First-principles data

We ran r²SCAN with semicore states on an O atom (bonded to 2 In and 1 Ga at 1.83 to 2.14 Å) in amorphous In-Ga-Zn-O (In:Ga:Zn = 3:1:2) (pristine structure from quench run 5) (remark: such values missed their lab check; a learned potential made the glass) and found that its quadrupole coupling C_Q of ¹⁷O is 4.75 MHz.